First-principles data

| Formula | Space group | Case | Method | Remark | Result |
|---|---|---|---|---|---|
| the reaction Si3H8* → SiH3SiHSiH3* + H* on Ni-terminated δ-Ni2Si(100) (axes b < a < c) precovered with 13.4 Si per nm² | - | 1.05 nm² cell | harmonic transition-state theory on rev-vdW-DF2 | this method missed its lab check on clean surfaces' barriers | lg(k_fwd/s⁻¹) at 200 °C 8.3; lg(k_fwd/s⁻¹) at 300 °C 9.0; lg(k_fwd/s⁻¹) at 400 °C 9.5; log10 of the reactive sticking coefficient at 300 °C -2.4 |
| borophosphosilicate glass with three B and two P to 14 Si (modelled as Si28B6P4O75) | - | reaction Si-O + HCl → Si-Cl + H-O of one molecule with one Si-O bond, at one 1.62 Å bond picked for a low transition state, with the attacked Si bonded to 4 O, and the leaving O to 2 Si at an angle of 137° to the bond | r2SCAN+rVV10 | this method missed its lab check on reaction energies; the glass is a bond-switching model | ΔG_r (T = 25 °C, p_i = 1 bar for every gas) 1.09 eV; ΔG_r (T = 400 °C, p_i = 1 bar for every gas) 1.66 eV; ΔG_r (T = 900 °C, p_i = 1 bar for every gas) 2.39 eV |
| a-In–Ga–Zn–O with cation ratio In:Ga:Zn = 4:1:1 | - | Zn atom (bonded to 4 O; 3.70 Å from the defect) at an O vacancy holding one H (charge -1; as H on metal; the missing O was bonded to 2 In, 1 Ga and 1 Zn; nearest metals In at 1.7 Å, Ga at 1.8 Å, Zn at 2.3 Å, In at 2.5 Å and Zn at 3.8 Å) | r2SCAN | not checked against measurements; a learned potential made the glass; metals trap two of the electrons, and in HSE06 such forms are almost never as stable as charge +1; without the cell's charged background, about 0.2 eV higher per unit of positive charge; with the core hole its sign may differ | initial-state ΔBE(Zn 1s) vs. the Zn mean in the defect-free film 0.25 eV; initial-state chemical shift of the Zn 1s XPS binding energy from the same atom's defect-free value -0.04 eV |
| rupture of the Ti–O linkage of TiF₃–OSi(OH)₃ (a molecular model of titanium silicate) on reaction with HF in water | - | 3 further explicit waters, etchant at 1 mol/L, a path on which the metal first binds the new group | B3LYP-D4/C-PCM | this method missed its lab check; the metal has fewer neighbors than in many solids, so may react far more easily than its film; the metal may hold too few waters; ωB97M-V's barriers on metals are below measured ones; forms with a further bridge, which can be much lower, were left out | rise in G at 25 °C evaluated between the same two points as the ωB97M-V barrier 31.5 kJ mol⁻¹ |
| the aqueous cleavage of the Si-Si bond of Si(SiH3)3-SiH3 (a cluster model of silicon) by OH⁻ with N(CH3)4⁺ | - | 3 further explicit waters, etchant at 1 mol/L, its parts already together, associative path | r2SCAN-D4/SMD//B3LYP-D4 | this method missed its lab check; the change with temperature is unreliable | log10 k (Eyring, per bond, k in s⁻¹, 80 °C, 1 M preassociated etchant) 1.7 |
| an extra Ir atom in amorphous Si4O5N2 | - | charge +2, Fermi level at mid-gap, mean over cells' lowest sites | PBEsol on r2SCAN geometries | not checked against measurements; a learned potential made the glass | formation energy in the Ir-rich limit (bulk Ir reference) 6.04 eV; E_sol (ref. free Ir atom) -2.34 eV |
| rhombohedral BaTiO3 | R3m | Ag on Ba's site | r2SCAN | - | r_min(Ag–O), charge state q = +1 2.03 Å; displacement of Ag from the lattice site in charge state +1 1.29 Å; r_min(Ag–O), charge state q = 0 2.12 Å; displacement of Ag from the lattice site in charge state 0 0.57 Å |
| indium gallium oxide (amorphous, 2 In per 1 Ga) | - | In atom (bonded to 5 O; 2.93 Å from the defect) at an O vacancy holding two H (charge +2; as one H on metal and a hydroxyl; the missing O was bonded to 1 In and 2 Ga; nearest metals Ga at 2.0 Å, Ga at 2.1 Å, In at 2.4 Å, In at 3.0 Å and Ga at 3.7 Å) | HSE06 on r2SCAN geometries | such values missed their lab check, which had only other elements; a learned potential made the glass | ¹¹⁵In nuclear quadrupole coupling constant (C_Q) 171 MHz |
| selenium-doped In₂O₃ (Ia-3) with [Se_In] = 1.9×10²¹ cm⁻³ (6.25% of that sublattice) | - | periodic array of neutral dopants, site beside 6 O, at the undoped r2SCAN lattice, site symmetry 1, no spin-orbit coupling | HSE06 on r2SCAN geometries | not checked against measurements; another form is close in energy, and other methods may prefer it; one dopant per cell can't show mixed charge states | number of delocalised electrons contributed per dopant 1 |
| Rh(acac)(CO)₂* → Rh(acac)(CO)* + CO* on Rh(111) with 15.9 Zn per nm² preadsorbed | - | 1.57 nm² cell, acac: acetylacetonate | rev-vdW-DF2 | this method missed its lab check on clean surfaces' barriers | transition-state energy relative to the adsorbed reactant 0.75 eV; transition-state energy relative to the gas-phase reactant -0.11 eV |
| cubic rocksalt (B1) ZnS with 41.7% cadmium substitution on the cation sublattice | - | stress-free, one quasi-random Zn28Cd20S48 cell | HSE06 on r2SCAN+rVV10 geometries | the same calculation in r2SCAN+rVV10 missed its lab check | energy difference from the wurtzite phase, E − E_wurtzite 439.0 meV per formula unit |
| densified amorphous SiO2 | - | reaction Si-O + NH3 → Si-NH2 + H-O of one molecule with one Si-O bond, at one 1.65 Å bond picked for a low transition state, with the attacked Si bonded to 4 O, and the leaving O to 2 Si at an angle of 123° to the bond, with the molecule beside it, before it reacts | r2SCAN+rVV10 | the glass is a bond-switching model | separation between the Si under attack and the departing O 1.74 Å; Si–N_mol distance at the attacked Si 1.89 Å; r(N_mol···H_transferred) 1.02 Å; separation between the departing oxygen and the hydrogen being transferred 2.24 Å |
| CH₃N(CH₃)CH₂CH₂N on the mixed cobalt/silicon-terminated CoSi₂ (110) surface | - | - | r2SCAN+rVV10//rev-vdW-DF2 | the same calculation in rev-vdW-DF2 missed its lab check | formation energy referenced to gas-phase CH₄, NH₃ and H₂ 2.69 eV |
| otherwise clean Si(001)-2×1 | - | reaction SiH2Cl* → SiH2* + Cl* (decomposition of an adsorbed fragment; the group's Cl moves to a surface Si atom that is three or more bonds from its site, and its Si atom bonds to a surface Si atom that is two bonds from its site) at the two atoms of one dimer (Si-SiH2Cl and Si-Cl), 2.36 nm² cell | transition-state theory on RPBE//r2SCAN+rVV10 | r2SCAN+rVV10 missed its lab check on barriers; a state with two lone dangling bonds may have a lower, spin-polarized form; the reference surface relaxed to a lower form | log k (base 10, s⁻¹), 400 °C 6.4; log k (base 10, s⁻¹), 600 °C 7.7; log k (base 10, s⁻¹), 800 °C 8.4; log k (base 10, s⁻¹), 1000 °C 9.0 |
| RuAl(110) surface carrying 4.0 Cl atoms per nm² on its terrace | - | etch step *RuCl + *Cl → RuCl2(g) (the Ru is an adatom, and takes Cl from the terrace), 1.00 nm² cell | r2SCAN+rVV10 | its electronic state is in doubt; r2SCAN+rVV10's magnetism here may be an artefact | ΔZPE of the barrier -0.03 eV |
| bilayer van der Waals heterostructure of MgCl₂ on GaS with parallel AbbA CaB stacking | - | sites lettered from the bottom, anions in capitals, strained to a common lattice | rev-vdW-DF2 | not checked against measurements | VBM relative to the vacuum level above -6.296 eV; E_CBM − E_vac (top side) -3.908 eV |
| gaseous SbH2(SH) | - | name: dihydrido(sulfanyl)antimony | binary-encounter-Bethe (BEB) theory on G0W0 levels//ωB97X-D3(BJ) | not checked against measurements | electron collisional ionisation rate coefficient in a Maxwellian plasma with kT_e = 2 eV 4.8e-16 m³/s; electron collisional ionisation rate coefficient in a Maxwellian plasma with kT_e = 3 eV 3.5e-15 m³/s; electron collisional ionisation rate coefficient in a Maxwellian plasma with kT_e = 5 eV 2e-14 m³/s; electron collisional ionisation rate coefficient in a Maxwellian plasma with kT_e = 10 eV 8.9e-14 m³/s |
| HfZrO4 | Pc | F on O's site next to Si on Hf's site, polar orthorhombic phase, Hf and Zr in alternate (001) planes, charge +1, at a 3-fold site of O, C1 symmetry, local vibrational mode: the 2nd highest of 3, mainly a stretch of O-Si | HSE06 at r2SCAN's lattice | its lab check passed, but had no case like this | harmonic vibrational frequency 936 1/cm |
| H interstitial in 1:1:1 (In:Ga:Sn) amorphous In-Ga-Sn oxide | - | - | DD-PBE0 | a learned potential made the glass; not checked against measurements; some of its traps are shallow in r2SCAN, and may ionise in a larger cell | σ of ε(+1/-1) over sites 0.24 eV; site-to-site standard deviation of the +1/-1 thermodynamic transition level, allowing any energy-lowering hop in each charge state 0.25 eV |
| dangling bond on a silicon atom with two Si and one O nearest neighbors, in the vicinity of the HfO₂/Si(001) interface | - | 0.4 Å into the Si from interface 1, the upper (001) face of Si against HfO2, total charge 0, reaction: Si• + HCl → Si-Cl + H | r2SCAN | one path at one site in one model; the released atom ends up bonded, not free; the start was held apart, and is no minimum; a doubtful saddle; no saddle lies above both ends; the climb out of an intermediate well exceeds this barrier; more than one step, with one saddle converged; not checked against measurements | activation barrier in the forward direction 0.00 eV |
| Ti₅Si₃ | P6₃/mcm | vacancy-mediated Cr diffusion, on Ti's site, paired with a vacancy of Ti | r2SCAN | this method missed its lab check | extrinsic diffusion activation energy (fixed vacancy concentration) 3.08 eV |
| oxidation of the Ge–Si bond in Ge(SiH₃)₂(OH)-SiH₃ (a cluster model of SiGe) by aqueous H₂O₂ in the presence of HCl | - | 3 further explicit waters, etchant at 1 mol/L, its parts already together, multistep oxidation | ωB97M-V/C-PCM//B3LYP-D4 | this method missed its lab check | Gibbs free energy of association of the separated reactants into the reactant complex at 25 °C 9.3 kJ mol⁻¹; Gibbs free energy of the first transition state (Si-O bond formation and H transfer) relative to the separated reactants at 25 °C 77.3 kJ mol⁻¹; Gibbs free energy of the first intermediate (bond intact) relative to the separated reactants at 25 °C 54.6 kJ mol⁻¹; Gibbs energy of the Ge–Si cleavage transition state (TS2) at 25 °C measured from the reactants at infinite separation 80.7 kJ mol⁻¹; ΔG(INT2) vs. separated reactants (bond broken, site left vacant, 25 °C) 41.5 kJ mol⁻¹; Gibbs energy of the third transition state relative to the separated reactants (Ge-O forms, O-O breaks and 2 H transfers, 25 °C) 79.8 kJ/mol |
| Al_Cd-doped wurtzite CdS (P63mc, 2.78% of Cd sites, 5.5×10²⁰ cm⁻³) | - | periodic array of neutral dopants, at the undoped r2SCAN+rVV10 lattice, no spin-orbit coupling | HSE06 on r2SCAN geometries | this method missed its lab check | Fermi level position above the VBM 3.098 eV; absorption-edge blueshift 1.035 eV; optical effective mass of electrons m*_opt 0.356 m_0; plasma energy E_p without background dielectric screening 1.47 eV |
| a-In–Ga–Zn–O with cation ratio In:Ga:Zn = 2:3:1 | - | In atom (neighbours O at 2.01, 2.06, 2.08, 2.16 and 2.58 Å; nearest metal Zn at 2.79 Å), defect-free, quenched sample 8 | r2SCAN | not checked against measurements; a learned potential made the glass | initial-state ΔBE(In 1s) vs. the In mean in the defect-free film -0.04 eV |
| diamond (C) | - | substitutional Na impurity (Na_C), net spin 2 μB at charge +1 and 3 μB at charge 0, in a metastable form at charge +1 | HISS | may be a broken-symmetry spin state; such values missed their lab check | Franck–Condon relaxation energy in charge state +1 after a vertical transition from charge state 0 0.07 eV; S (q = +1, from the q = 0 geometry) 0.75; effective phonon energy ħΩ in charge state +1, along the +1/0 configuration coordinate 87 meV; Franck–Condon relaxation energy in charge state 0 after a vertical transition from charge state +1 0.06 eV; S (q = 0, from the q = +1 geometry) 0.72; effective phonon energy ħΩ in charge state 0, along the +1/0 configuration coordinate 85 meV |
| H adsorbed on free-standing single-layer TiS₃ | - | - | HSE06 | the same atoms are lower as another defect; such sites, shapes and spins missed their lab check | out-of-plane height of H above the monolayer's outer atomic plane in the 0 charge state 1.61 Å; H Bader charge, charge state 0 0.03 e; μ_spin, net, at charge -1 0.0 Bohr magnetons; separation between the H atom and its closest neighbour, S, for q = -1 1.34 Å; out-of-plane height of H above the monolayer's outer atomic plane in the -1 charge state 1.08 Å; H Bader charge, charge state -1 0.01 e |
| bixbyite Y₂O₃ | - | substitutional Bi on the Y site (Bi_Y), on the Y site with 6 O neighbours at a mean 2.28 Å, net spin 0 μB at charge -2 and 1 μB at charge -3, in a metastable form at charge -3 | HSE06 | one charge is never the lowest (negative U); one charge would lose its carrier to a band; such energies were too low in their lab check | vertical absorption energy for exciting an electron from the defect at charge -3 to the conduction band 1.49 eV |
| cubic Dy<sub>2</sub>O<sub>3</sub> | - | Ir atom occupying a Dy lattice site, on the 8a site with 6 O neighbours at a mean 2.28 Å | DD-RSH-CAM | this charge state isn't settled | r_min(Ir–O), charge state q = -4 2.03 Å; displacement of Ir from the lattice site in charge state -4 1.41 Å |
| reaction Al(CH3)* → Al* + CH3* on Al-terminated Al3Ta(110) precovered with 17.2 Al per nm² | - | 1.4 nm² cell | harmonic transition-state theory on rev-vdW-DF2 | this method missed its lab check on clean surfaces' barriers; the surface itself rearranges; the saddle has no imaginary mode on a rigid slab | 300 °C reverse rate constant per site at unit coverages, log10(k/s⁻¹) 9.9 |
| clean AlN(000-1)-2×2 with Al adatoms | - | reaction N2H4(g) → NH2* + NH2* (dissociative adsorption; NH2 goes to the Al adatom and NH2 to the N rest atom) at an adatom and the nearest rest atom (bare Al and bare N), 1.00 nm² cell | transition-state theory on r2SCAN+rVV10 | this method missed its lab check on barriers | log10 of the reaction rate per free site in s⁻¹ from the gas at 1 Torr and 1600 °C 4.6; common logarithm of the rate constant in s⁻¹ for the adsorbed reactant to cross the barrier at 1100 °C 8.1; common logarithm of the rate constant in s⁻¹ for the adsorbed reactant to cross the barrier at 1350 °C 8.8; common logarithm of the rate constant in s⁻¹ for the adsorbed reactant to cross the barrier at 1600 °C 9.3 |
| gaseous InMeEt | - | name: ethyl(methyl)indium | binary-encounter-Bethe (BEB) theory on G0W0 levels//ωB97X-D3(BJ) | not checked against measurements | total electron ionization cross section at 8 eV 0.230 Å²; total electron ionization cross section at 10 eV 0.816 Å²; total electron ionization cross section at 12 eV 1.50 Å²; total electron ionization cross section at 15 eV 3.15 Å²; total electron ionization cross section at 20 eV 6.35 Å²; total electron ionization cross section at 30 eV 10.7 Å² |
| surface dissociation step CHCHCHCHCCH* + * → CHCCHCHCHC* + H* on N/Ti-terminated TiN(100) | - | - | r2SCAN+rVV10//rev-vdW-DF2 | the same calculation in rev-vdW-DF2 missed its lab check | transition-state energy relative to the adsorbed reactant 1.24 eV |